Computed values

In experiments on SeO2 (downeyite, P42/mbc), the density is 4.161 g/cm³ (X-ray). Calculations on SeO<sub>2</sub> [P1] with rev-vdW-DF2 yield a density of 3.858 g/cm³, a mean distance to the nearest neighbour of 1.712 Å, a lattice constant a of 4.255 Å, a lattice constant b of 4.420 Å, a lattice constant c of 5.211 Å and a mean distance from the Se site to its 2 nearest neighbours of 1.750 Å.
Calculations on MgSn2ZnTe4 [Pmm2] with HSE06 yield a density of 4.875 g/cm³, a mean distance to the nearest neighbour of 2.792 Å, a lattice constant a of 4.596 Å, a lattice constant b of 8.612 Å, a lattice constant c of 7.209 Å and a mean distance from the Sn site to its 4 nearest neighbours of 3.077 Å.
With PBEsol, we obtain for MnCo2Al [Fm-3m] (+0.8% biaxial strain in the (110) plane) a density of 7.378 g/cm³, a mean distance to the nearest neighbour of 2.434 Å, a shortest distance from Al to its first shell of neighbours of 2.435 Å, a longest distance from Al to its first shell of neighbours of 2.454 Å and a strain normal to the (110) plane of -0.479 %.
Calculations on PtPdSb<sub>4</sub> [R-3m] with r2SCAN yield a density of 9.137 g/cm³ and a mean distance to the nearest neighbour of 2.853 Å.
Calculations on Sc<sub>2</sub>MnMoO<sub>6</sub> [R3] with r2SCAN yield a density of 4.830 g/cm³, a mean distance to the nearest neighbour of 2.056 Å, a lattice constant a of 5.306 Å, a lattice constant c of 14.24 Å and a mean distance from the Mo site to its 6 nearest neighbours of 2.064 Å.
With r²SCAN+rVV10, we obtain for Sn<sub>2</sub>TiSe<sub>3</sub>Te<sub>3</sub> [P3m1] a density of 5.981 g/cm³, a mean distance to the nearest neighbour of 2.768 Å, a lattice constant a of 3.866 Å, a lattice constant c of 19.41 Å and a mean distance from the Sn site to its 6 nearest neighbours of 2.773 Å.
With PBEsol, we obtain for Mn<sub>4</sub>PdPtNi<sub>4</sub> [P4/m] a density of 10.16 g/cm³, a mean distance to the nearest neighbour of 2.510 Å, a lattice constant a of 6.025 Å, a lattice constant c of 3.403 Å and a mean distance from the Pd site to its 8 nearest neighbours of 2.580 Å.
Calculations on C<sub>14</sub>H<sub>20</sub>MnN<sub>2</sub>S<sub>10</sub> [P-1] with r²SCAN+D3(BJ) yield a density of 1.637 g/cm³, a mean distance to the nearest neighbour of 1.312 Å, a lattice constant a of 6.487 Å, a lattice constant b of 9.405 Å, a lattice constant c of 10.85 Å and a mean distance from the S site to its first shell of neighbours of 1.512 Å.
With r2SCAN, we obtain for CaAu<sub>5</sub>Pb<sub>2</sub> [Immm] a density of 12.79 g/cm³, a mean distance to the nearest neighbour of 2.888 Å, a lattice constant a of 4.002 Å, a lattice constant b of 6.762 Å, a lattice constant c of 13.81 Å and a mean distance from the Pb site to its 7 nearest neighbours of 3.078 Å.
Calculations on IrCo<sub>3</sub> [Pm-3m] with r2SCAN yield a density of 12.70 g/cm³, a mean distance to the nearest neighbour of 2.574 Å, a lattice constant a of 3.640 Å and a mean distance from the Co site to its 12 nearest neighbours of 2.574 Å.
As measured, In2Se (phase not stated) at ambient pressure has a density of 6.17 g/cm³. With PBEsol, we obtain for In<sub>2</sub>Se [Fmm2] (at 6 GPa) a density of 7.832 g/cm³, a mean distance to the nearest neighbour of 2.979 Å, a shortest distance from In to its first shell of neighbours of 2.979 Å, a longest distance from In to its first shell of neighbours of 3.196 Å and a change in volume of -17.80 %.
With PBEsol, we obtain for Cr3FeS4 [I-42m] (remark: doubtful) a density of 3.959 g/cm³, a mean distance to the nearest neighbour of 2.223 Å, a lattice constant a of 5.229 Å, a lattice constant c of 10.44 Å and a mean distance from the Cr site to its 4 nearest neighbours of 2.291 Å.
Calculations on SrNbF<sub>6</sub> [Fm-3m] (under uniaxial strain of -2.4% in the [110] direction) with r2SCAN yield a density of 2.893 g/cm³, a mean distance to the nearest neighbour of 2.034 Å, a shortest distance from F to its first shell of neighbours of 1.980 Å, a longest distance from F to its first shell of neighbours of 1.981 Å and a mean transverse strain of 1.056 %.
Calculations on MgCd<sub>3</sub>S<sub>3</sub>Se [Fmmm] with HSE06 yield a density of 5.470 g/cm³, a mean distance to the nearest neighbour of 2.680 Å, a lattice constant a of 7.702 Å, a lattice constant b of 10.95 Å and a lattice constant c of 15.45 Å.
Measurements on CoIn2 (CuMg2 type, Fddd) at ambient pressure find a density of 8.68 g/cm³. With r2SCAN, we obtain for CoIn<sub>2</sub> [P6<sub>2</sub>22] (at 7.5 GPa) a density of 9.473 g/cm³, a mean distance to the nearest neighbour of 2.634 Å and a shortest distance from Co to another atom of 2.608 Å.
With r2SCAN, we obtain for LaZr7Si8 [Cm] a density of 5.592 g/cm³, a mean distance to the nearest neighbour of 2.611 Å, a lattice constant a of 10.84 Å, a lattice constant b of 7.648 Å, a lattice constant c of 7.181 Å and a β of the conventional cell of 90.79 °.
Calculations on C<sub>9</sub>Cl<sub>5</sub>N [P-1] with HSE06+D3 yield a density of 1.799 g/cm³, a mean distance to the nearest neighbour of 1.426 Å, a lattice constant a of 3.985 Å, a lattice constant b of 11.52 Å, a lattice constant c of 12.27 Å and a mean distance from the Cl site to its first shell of neighbours of 1.679 Å.
With r2SCAN, we obtain for HgSbTe<sub>2</sub> [Amm2] a density of 7.981 g/cm³, a mean distance to the nearest neighbour of 3.012 Å, a lattice constant a of 4.313 Å, a lattice constant b of 6.234 Å, a lattice constant c of 8.940 Å and a mean distance from the Hg site to its 6 nearest neighbours of 3.090 Å.
Calculations on ZrW<sub>2</sub>TaC<sub>4</sub> [C2/m] with r2SCAN yield a density of 12.82 g/cm³.
With r2SCAN, we obtain for ZrRuFePb [F-43m] a density of 11.42 g/cm³, a mean distance to the nearest neighbour of 2.780 Å, a lattice constant a of 6.421 Å and a mean distance from the Pb site to its 8 nearest neighbours of 2.780 Å.
With r²SCAN+rVV10, we obtain for SnMo2Se4Te2 [Cm] a density of 6.676 g/cm³, a mean distance to the nearest neighbour of 2.602 Å, a lattice constant a of 13.43 Å, a lattice constant b of 3.431 Å, a lattice constant c of 10.69 Å and a β of the conventional cell of 117.0 °.
Calculations on Sn3Hg3Se2Te4 [Cm] with r²SCAN+rVV10 yield a density of 8.027 g/cm³, a mean distance to the nearest neighbour of 2.935 Å, a lattice constant a of 22.41 Å, a lattice constant b of 4.295 Å, a lattice constant c of 7.402 Å and a β of the conventional cell of 109.2 °.
Calculations on NaLaHf<sub>2</sub>O<sub>6</sub> [P4/mmm] with r2SCAN yield a density of 7.552 g/cm³, a mean distance to the nearest neighbour of 2.192 Å, a lattice constant a of 4.052 Å, a lattice constant c of 8.233 Å and a mean distance from the Hf site to its 6 nearest neighbours of 2.050 Å.
Calculations on GeP2 [Pa-3] with r2SCAN yield a density of 4.228 g/cm³, a mean distance to the nearest neighbour of 2.252 Å, a lattice constant a of 5.957 Å and a mean distance from the P site to its first shell of neighbours of 2.118 Å.